## Al2 Cd1 Ga2 O8 Zn1 [C2/m]
DFT (PBEsol) results
remark: doubtful
mh* (harmonic average over directions): 1.472 m₀

## LiSr2AsO [P4/mmm]
SCAN results
ΔEf: -1.86 eV/atom

## Zn2SnGeAs4 [I-4]
DFT (r2SCAN) results
effective mass of electrons: 0.03 m₀

## Ba3 Mg1 O4 [R-3c]
MACE-MPA-0 (machine-learned potential) results
bulk modulus B: 66 GPa

## Au1 Ga2 Mg4 Pt3 [C2], +2% (001) biaxial strain
optB86b-vdW results
calculated bandgap: 0.00 eV

## Hf1 N2 S1 Ti1 [I4mm]
DFT-LDA results
remark: doubtful
effective mass of electrons: 0.23 m₀

## Br1 Ca2 Sb1 [P4/mmm]
hybrid DFT (HSE06) results
calculated bandgap: 0.74 eV

## Au1 Mg4 Zr1 [P6/mmm]
DFT (PBEsol) results
cell volume per atom: 19.6 Å³ per atom